LiZrIrGe (space group F-43m, No. 216)
functional: PET-OMat-S (machine-learned potential)
mean atomic volume: 15.5 Å3/atom

K2Rb2SeSO6 (space group P3m1)
functional: r2SCAN+D3(BJ)
direction-averaged optical dielectric constant: 2.487
orientationally averaged refractive index in the long-wavelength limit: 1.577
ne − no: -0.038